Computed values

ordered Zr0.75Ti0.25O2 in P-43m, no. 215 was studied in DD-r2SCANH, where its calculated minimum direct energy gap equals 5.681 eV. Within DD-RSH-CAM, HgNaCsTe2 in I-4m2, no. 119 is found to have a calculated minimum direct energy gap of 1.418 eV. NbCsF6 in R-3m, no. 166 was studied in HSE06, where its calculated minimum direct energy gap equals 7.778 eV. Within r2SCAN, BaLaNO in R3m (+1% biaxial strain in the (10-10) plane) is found to have a calculated minimum direct energy gap of 1.344 eV. ordered In0.2Al0.8Sb in I-4m2, no. 119 was studied in HSE03, where its calculated minimum direct energy gap equals 1.510 eV. wurtzite CdS (uniaxial [1-100] strain of +0.5%) was studied in HSE06, where its calculated minimum direct energy gap equals 1.975 eV. Experimentally, unstrained CdS (wurtzite, P63mc) has a band gap of 2.42 eV (at Γ). Within HSE06+D3(BJ), ordered In0.125Ga0.875Se0.75S0.25 in P3m1, no. 156 (P = 2 GPa) is found to have a calculated minimum direct energy gap of 1.799 eV. Within r2SCAN, ScCsGeBr6 in P312, no. 149 is found to have a calculated minimum direct energy gap of 3.047 eV. CaSiP2O8 in C2/m, no. 12 was studied in HSE06, where its calculated minimum direct energy gap equals 7.802 eV. Within HSEsol, ordered CuGa0.5Al0.5O2 in P-3m1, no. 164 (P = 12 GPa) is found to have a calculated minimum direct energy gap of 3.740 eV. Within GW (G0W0 from r2SCAN), MgZn5S3Se3 in P3m1 is found to have a calculated minimum direct energy gap of 3.083 eV. TiLi2K2Se4 in C222, no. 21 (sheared by +2.25% between the [100] and [001] axes) was studied in B3LYP, where its calculated minimum direct energy gap equals 3.078 eV.